DFT results

ωB97M-V/SMD//B3LYP-D4 predicts that the aqueous cleavage of the W-N bond of WO2(OH)-NHWO2OH (a cluster model of the oxidised surface of a nitride of W) by HF with H3O⁺ (3 further explicit waters, etchant at 1 mol/L, its parts already together, a path on which the metal first binds the new group) (remark: this method missed its lab check; the change with temperature is unreliable; the metal has fewer neighbors than in many solids, so may react far more easily than its film; the metal may hold too few waters; ωB97M-V's barriers on metals are below measured ones; forms with a further bridge, which can be much lower, were left out) has a ΔG‡ at 80 °C (maximum rise in G from the reactants or any prior minimum) of 32.1 kJ mol⁻¹ and a log10 of the per-bond transition state theory rate in s⁻¹ at 80 °C with 1 M preformed etchant complex of 8.1.
r2SCAN+rVV10 predicts that the reaction Si-O + H2 → Si-H + H-O of one molecule with one Si-O bond in ordinary-density a-SiO2 constructed with a bond-switching algorithm (at a typical Si–O–Si linkage of 147°, breaking bond 1.6 Å, target Si bonded to 4 O, leaving O to 2 Si) (remark: the glass is a bond-switching model) has a ZPE(pre-reaction complex) − ZPE(free molecule) − ZPE(empty glass) of 0.02 eV, a ZPE of the transition state minus that of the free gas and the empty glass of 0.16 eV and a zero-point energy correction to the reaction energy (relative to the free gas and the empty glass) of 0.25 eV.
HSE06-D3(BJ)//r2SCAN+rVV10 predicts that the reaction La* + SMe2(g) → La(SMe2)* at a top La atom (originally bonded to 8 Cl) on LaCl3(10-10) (1.96 nm² cell) (remark: not checked against measurements) has a ΔE of ligand uptake of -1.09 eV.
r2SCAN predicts that iridium monosilicide (IrSi) (Pnma) (MnP-type, b < a < c, uniaxial tension along [100], all other stress components relaxed) has a tensile Cauchy stress σ at a strain of 6.2% of 17.7 GPa and a tensile Cauchy stress σ at a strain of 7.5% of 14.6 GPa.
r2SCAN predicts that InP (F-43m) with Ca on 6.25% of the In sites (1.2×10²¹ cm⁻³) (periodic array of neutral dopants, at the undoped r2SCAN+rVV10 lattice, no spin-orbit coupling) (remark: the same calculation in HSE06 missed its lab check) has a Burstein–Moss shift of the undoped host at the same hole concentration in the rigid-band approximation of 0.519 eV, an optical mass m_opt of the pristine host in the rigid-band approximation (RBA) at equivalent hole doping of 0.540 m₀ and an unscreened plasma energy of the undoped host in the rigid-band approximation at the same hole concentration of 1.77 eV.
HSE06-D3(BJ)//r2SCAN+rVV10 gives the reaction Ti* + F* + H2(g) → TiH* + HF(g) at a top Ti atom (originally bonded to 4 O and 2 F) on fluorinated anatase TiO2(101) carrying 10.3 F/nm² (1.16 nm² surface cell) (remark: not checked against measurements; a state may be metastable) a ΔE of ligand uptake of 1.61 eV.
r2SCAN + T-matrix and Boltzmann transport predicts that P at an interstitial site (P_i) in baddeleyite-type hafnium oxide (q = +3, without phonon-carrier scattering, orientational average) (remark: this method missed its lab check on dopants that give free carriers; the defect's scattering is probably a little low; the host's anharmonic force constants fit less well than usual) has a defect density required to reduce the lattice thermal conductivity by 10% at 300 K of 2.8e+19 per cm³ and a defect density required to reduce the lattice thermal conductivity by 50% at 300 K of 4.4e+20 per cm³.
HSE06 predicts that a Cr dopant on a Si site (CrSi) in disilicon dinitride oxide (Si2N2O) (Cmc21) (charge -1, spin 3/2, about C1 symmetry, nucleus: Si with 1 O at 1.63 Å and 3 N at 1.68 to 1.74 Å, 3.17 Å from the atom with the most spin) (remark: the isotropic part lacks core polarization) has a ²⁹Si principal hyperfine coupling constant (smallest in magnitude) of -8.26 MHz, an intermediate-magnitude principal value of the ²⁹Si hyperfine tensor of -8.61 MHz and a largest-magnitude principal value of the ²⁹Si hyperfine tensor of -10.8 MHz.
r2SCAN gives an O atom (bonded to 2 In and 2 Zn; 2.50 Å from the defect) at an O vacancy holding one H (charge +1; as H on metal; the missing O was bonded to 3 In and 1 Zn; nearest metals In at 1.8 Å, In at 2.0 Å, Zn at 2.2 Å, In at 2.4 Å and In at 3.4 Å) in amorphous In-Zn oxide (In:Zn = 5:1) (remark: such values missed their lab check; a learned potential made the glass; includes a lasting rearrangement of the glass; the sign means little, as η is near 1) a ¹⁷O C_Q of -2.99 MHz and a quadrupolar asymmetry parameter ηQ of 0.93.
RPBE on r2SCAN+rVV10 geometries predicts that (0001)-oriented wurtzite Al0.67Sc0.33N between shorted (110)-oriented molybdenum electrodes (8 cation planes thick, ordered alloy with zigzag chains of the rarer cation, bcc Mo strained to fit the film, abrupt single-domain model, with Al in place of all the outermost cations at its top interface, at the bottom electrode) (remark: the same calculation in r2SCAN+rVV10 missed its lab check; includes any change in the interface's bonding) has an n-type Schottky barrier for P away from the electrode relative to P toward it of -0.50 eV.
r2SCAN-D4//rev-vdW-DF2 gives solid In(C4H10NO)(tBu)2 (C4H10NO has SMILES CNCCC[O-]) (molecular crystal, space group Pbcn, 8 formula units per primitive cell, hypothetical packing copied from the Ga analogue) (remark: the same calculation in rev-vdW-DF2 missed its lab check on differences between like compounds) a magnitude of the static lattice energy (vibrations neglected) of 115.3 kJ mol⁻¹, a latent heat of sublimation at 298 K, estimated by subtracting 2RT from the static energy of 110.4 kJ mol⁻¹ and a D4 dispersion contribution to the static sublimation energy of 57.9 kJ mol⁻¹.
RPBE//rev-vdW-DF2 predicts that the reaction C2H5* → C2H4* + H* on Al/Cu-terminated θ-CuAl2(101) (remark: not checked against measurements) has a ΔE_rxn (species adsorbed separately) of 0.85 eV.
r2SCAN gives rock salt GaN with Mg on 25% of the cation sites and Mo on 8.33% of the cation sites (stress-free, one quasi-random Ga32Mg12Mo4N48 cell) (remark: not checked against measurements) an a of 4.276 Å.
r2SCAN on r2SCAN+rVV10 geometries gives the reaction Ge-Se + CH3OH → Ge-OCH3 + H-Se of one molecule with one Ge-Se bond in glassy GeSe (at one Ge–Se bond taken as typical, 2.4 Å long and at 96° to the leaving atom's other bond, attacked Ge coordinated to 2 Se and 2 Ge, leaving Se to 2 Ge) (remark: the same calculation in r2SCAN+rVV10 missed its lab check on reaction energies; a learned potential made the glass; the search may have missed a lower form) an overall reaction energy from the free gas molecule and guest-free glass to the product (negative if downhill) of 1.59 eV.
ωB97X-D3(BJ) gives the TS of the ligand exchange GaHF2(g) + SiH4(g) → GaH2F(g) + SiH3F(g) (singlet pathway) a Si···F separation in the nascent bond of 1.87 Å and a Mayer bond order of the developing silicon–fluorine bond of 0.54.
ωB97M-V/SMD//B3LYP-D4 gives the third transition state in the aqueous cleavage of the Ge-Ge bond of Ge(OH)2F-GeH3 (a cluster model of germanium) by F⁻ (3 further explicit waters, etchant at 1 mol/L, associative path; at this point: Ge-Ge breaks) a Ge(central)–Ge(leaving) Wiberg index of 0.12, a partial charge on the central Ge from IAO population analysis of 1.78 e and a leaving Ge atom charge (IAO) of -0.36 e.
TASK gives interstitial O atom in the vicinity of the a-HfO2/a-Al2O3 interface (d = 0.1 Å from interface 2 (a-Al2O3 side), Al_1Hf_2O_1 neighbour shell at q = 0, Al_1Hf_2 at q = -2) (remark: one site in one model; not converged with the cell's size; the same calculation in HSE06 missed its lab check) a U_eff (q = -1) of -0.36 eV.
dielectric-dependent range-separated hybrid r2SCAN gives a single Mg atom adsorbed on a suspended 2H-MoTe2 monolayer (remark: the defect holds the carrier little better than the perfect sheet does; such values missed their lab check) a trap level Et − Ev (0/-) of 1.85 eV, a trap depth Ec − Et (0/-) of 0.05 eV and a (0/-1) charge transition level relative to the vacuum level of -3.55 eV.
ωB97X-D3(BJ) predicts that gaseous Cu(acac)(NMe3) (name: (acetylacetonato)(trimethylamine)copper) has a net atomic charge of copper in the Hirshfeld scheme of 0.30 e, a Hirshfeld charge on the acac ligand of -0.48 e and a total Hirshfeld charge on trimethylamine (NMe3) of 0.18 e.
RPBE on r2SCAN+rVV10 geometries predicts that free-standing monolayer 1H-MoS2 at 2% biaxial tension with two S vacancies, one in each face and as close as possible, plus one adsorbed In atom (remark: not checked against measurements) has a permeation barrier across the sheet, referenced to the landing site of 3.26 eV.
transition-state theory with Eckart tunneling on PBE0-D3(BJ)//ωB97X-D3(BJ) gives the gas-phase conversion of WCl5 to W(PH2)Cl4 via protonolysis by PH3 with release of HCl (remark: the same calculation in ωB97M-V missed its lab check on rates; strong spin-orbit coupling is left out) a log10 of the high-pressure-limit rate constant (cm³ molecule⁻¹ s⁻¹) at 100 °C of -21.1, a log10 of the high-pressure-limit rate constant (cm³ molecule⁻¹ s⁻¹) at 200 °C of -19.5, a log10 of the high-pressure-limit rate constant (cm³ molecule⁻¹ s⁻¹) at 300 °C of -18.4 and a log10 of the high-pressure-limit rate constant (cm³ molecule⁻¹ s⁻¹) at 400 °C of -17.5.
HSE06 predicts that the In–F complex (In_Ge–F_i) in diamond-cubic germanium (at the measured lattice, charge 0, C1 but nearly Cs symmetry, local vibrational mode: the 2nd highest of 2) (remark: the cell may be too small) has a vibrational wavenumber in the harmonic approximation using a cell with 64 sites and a single k point of 310 1/cm.
r2SCAN gives an As dopant on an Al site (AsAl) in w-aluminum nitride (total magnetization (μB): 0 for q = +2, 1 for q = +1) (remark: one charge is never the lowest (negative U); such energies were too low in their lab check) a vertical emission energy for recombination of a conduction band electron with the defect in charge state +2 of 0.79 eV, a vertical photoionisation energy for electron release from charge state +1 of 3.44 eV, a classical (Franck-Condon) emission energy for radiative hole capture at charge +1 of 1.46 eV and an E_opt (vertical), hole photoionization to the valence band from charge +2 of 4.11 eV.
HSE06 gives an As atom (bonded to 1 Al at 2.47 Å, 1 Ga at 2.53 Å, 1 As at 2.54 Å and 1 In at 2.73 Å; 2.5 Å from the defect's centre; 1.3 Å into the In0.5Ga0.5As from the interface) at an As dangling bond (backed by one Al, one Ga and one In) (charge +1; 1.1 Å into the In0.5Ga0.5As from the interface) in a stack of As-terminated In0.5Ga0.5As(001) capped with Al2O3 (remark: one small model of the interface; the alloy is an ordered stand-in) a ground-state As partial charge from intrinsic atomic orbitals of -0.13 e.